First-principles data

[DFT-PBEsol] triclinic HgZnCd4S6 [P1]: formation energy per atom = -0.6 eV atom⁻¹
[DFT (r2SCAN)] cubic HgRuBa2O6 [Fm-3m]: formation energy per atom = -1.7 eV atom⁻¹
[AM05] rhombohedral MoV2CrO6 [R3] (remark: doubtful: it includes the strain energy of another functional's geometry): formation energy per atom = -2.1 eV atom⁻¹
[LAK] BaPbGa4O8 [Pm] (remark: doubtful: it includes the strain energy of another functional's geometry): formation energy per atom = -2.3 eV atom⁻¹
[DFT (r2SCAN)] triclinic ZnHgSeTe [P1], P1 configuration, 58% heteroatomic pairs: formation energy per atom = -0.4 eV atom⁻¹
[hybrid DFT (HSE06)] cubic Na9PTe3 [Pm-3m] (remark: doubtful: it includes the strain energy of another functional's geometry): formation energy per atom = -0.8 eV atom⁻¹
[OFR2] tetragonal AuOsSc2 [P4/mmm]: formation energy per atom = -0.7 eV atom⁻¹
[hybrid DFT (HSE06)] Y4SnBiS2 [P2/m]: formation energy per atom = -1.5 eV atom⁻¹
[SevenNet-l3i5 (machine-learned potential)] hexagonal HgNiCe [P-62m]: formation energy per atom = -0.3 eV atom⁻¹
[RPA@r2SCAN] trigonal AlCo2Si2 [P-3m1]: formation energy per atom = -0.4 eV atom⁻¹
[DFT (r2SCAN)] tetragonal TiInCu2LiSe4 [P-42m]: formation energy per atom = -0.8 eV atom⁻¹
[r2SCAN+rVV10] orthorhombic SnSc5ZrIn [Amm2] (remark: doubtful: it includes the strain energy of another functional's geometry): formation energy per atom = -0.4 eV atom⁻¹
[DFT-PBEsol] cubic Cr7Ge [Pm-3]: formation energy per atom = 0.0 eV atom⁻¹
[TM] tetragonal CuCo8 [I4/mmm] (remark: doubtful: it includes the strain energy of another functional's geometry): formation energy per atom = 0.0 eV atom⁻¹
[DFT (LDA)] Hf3Zr3PtSb2 [P-62m] (remark: doubtful: it includes the strain energy of another functional's geometry): formation energy per atom = -0.7 eV atom⁻¹
[DFT-PBEsol] cubic TaB12 [Fm-3m]: formation energy per atom = 0.0 eV atom⁻¹